Simulation summary

We ran SevenNet-l3i5 (machine-learned potential) on TiZr2O6 (C222) and found that its E_form is -3.07 eV per atom. When hexagonal BN (-2% biaxial strain in the (0001) plane) is calculated with non-SCC DFTB+LJ (tight binding), the electron effective mass is 0.53 m₀. We ran PBE on LaP5 (P21/m) (+1.5% biaxial strain in the (001) plane) (remark: doubtful: this method may have relaxed the cell to another structure than the given one) and found that its strain energy is 2.187 meV/atom and its direction-averaged in-plane stress σ_ip (positive for tension) is 1.020 GPa. We ran r2SCAN on Bi4O4TeSe (Cmmm) (-1% uniaxial strain along [010]) and found that its longest Te bond length in the first coordination shell is 3.955 angstrom and its average Poisson strain is 0.209 %. When alpha-Ga2O3 (+1.5% biaxial strain in the (0001) plane) is calculated with LDA, the calculated energy gap is 2.43 eV. In the lab, unstrained Ga2O3 (α, corundum, R-3c) shows a band gap of 5.1 eV. When BaFCl (P4/nmm) (on the lattice of BaFBr) is calculated with PBEsol, the calculated energy gap is 5.34 eV. When HfCu3O4 (P2/m) (at 1.5 GPa) is calculated with WC, the net magnetic moment μ is 0.12 μB/atom. We ran MACE-MPA-0 (machine-learned potential) on SrPbZr2O6 (Pmm2) (-1.6% biaxial strain in the (010) plane) and found that its average volume per atom is 14.8 Å³/atom. When ScAuGe (P6_3mc) (+3% biaxial strain in the (11-20) plane) is calculated with r2SCAN, the strain energy is 14.67 meV/atom and the direction-averaged in-plane stress σ_ip (positive for tension) is 4.040 GPa. When Fe4CoO5 (I4/mmm) (+4.5% shear strain between [110] and [001]) is calculated with PBEsol (remark: doubtful: the cells may differ in a second way, such as a distortion that only some of them made, so their differences needn't come from the stated change), the avg. NN distance r_NN is 2.082 angstrom, the minimum first-shell coordination distance d_min of O is 2.042 angstrom and the longest O bond length in the first coordination shell is 2.254 angstrom. When ZrSi2N4 (R3m) (+3.6% biaxial strain in the (0001) plane, other dimensions held) is calculated with PET-OMat-S (machine-learned potential), the strain energy is 39.25 meV/atom and the direction-averaged in-plane stress σ_ip (positive for tension) is 14.77 GPa. When Sr2Ta2O7 (Fd-3m) is calculated with MACE-MPA-0+D3(BJ) (machine-learned potential), the lowest optical phonon frequency at Γ (imaginary shown as negative) is 44.30 cm^-1.